Crystal, Case, Method, Remark, Result
adsorbed Sn cluster of size n = 6 on an isolated MoS2 monolayer with a 1/16 fraction of S vacancies in its top S plane, "lowest total energy among the structures sampled, no cluster-surface reaction", r2SCAN+rVV10, this method missed its lab check, Eb/n relative to isolated gas-phase atoms (positive = bound) 3.03 eV
amorphous In-Ga-Zn-O (In:Ga:Zn = 1:3:2), "Ga atom (bonded to 4 O at 1.82 to 1.89 Å) (the higher in coupling of 2 such), pristine structure from quench run 8", HSE06 on r2SCAN geometries, such values missed their lab check; a learned potential made the glass, C_Q(⁷¹Ga) 15.3 MHz
pre-reactive complex for gas-phase ligand exchange between Ta(CH3)3Cl2 and SiH3N(CH3)2 to give Ta(N(CH3)2)(CH3)2Cl2 and SiH3CH3, multiplicity = 1, PBE0-D3(BJ)//ωB97X-D3(BJ), not checked against measurements, ΔH(298 K) relative to separated reactants -10.8 kJ/mol
GeO2 in non-crystalline form, one triplet O2 molecule, transition-state theory on r2SCAN on r2SCAN+rVV10 geometries, not checked against measurements; a learned potential made the glass; the search can miss sites where the gas takes an electron or reacts; uncertain by an order of magnitude or more; a real film may be far more permeable; in some cells the barrier is only a lower bound for its path, "log10 permeability in mol/(m s Pa) at 25 °C (dilute-gas limit, median of 5 cells) -27.2; log10 permeability in mol/(m s Pa) at 200 °C (dilute-gas limit, median of 5 cells) -22.8; log10 permeability in mol/(m s Pa) at 400 °C (dilute-gas limit, median of 5 cells) -20.4"